| Crystal | Theory | Remark | Result |
|---|---|---|---|
| amorphous Al₂₂.₅Si₁₂.₆Sr₃O₆₁.₉ | r2SCAN+rVV10 | a learned potential made the glass | Cahill-Pohl minimum thermal conductivity at room temperature 1.2 W m⁻¹ K⁻¹; Cahill–Pohl κ_min(T → ∞) 1.5 W m⁻¹ K⁻¹; longitudinal sound velocity 6.64 km s⁻¹; vT 3.64 km s⁻¹ |
| amorphous germanium-antimony-selenium (21 at.% Ge, 17 at.% Sb and 62 at.% Se) | a learned potential | - | volumetric mass density 4.525 g cm⁻³; number density n 32.090 atoms/nm³; average number of nearest neighbors per atom 2.652 |
| amorphous Al₁₈.₉Si₁₄.₈Mg₄.₂O₆₂.₁ | r2SCAN with HSE06's shift | a learned potential made the glass | calculated Tauc gap 6.009 eV; n at 633 nm 1.597 |
| amorphous C58H23Si13N6 at 2.253 g/cm³ | r2SCAN+rVV10 | a learned potential made the glass; this method failed its lab check; its conductivities tend to be low | Allen–Feldman κ at 100 K 0.406 W m⁻¹ K⁻¹; Allen–Feldman κ at 150 K 0.649 W m⁻¹ K⁻¹; Allen–Feldman κ at 200 K 0.848 W m⁻¹ K⁻¹; Allen–Feldman κ at 250 K 1.01 W m⁻¹ K⁻¹; Allen–Feldman κ at 400 K 1.30 W m⁻¹ K⁻¹; Allen–Feldman κ at 500 K 1.42 W m⁻¹ K⁻¹ |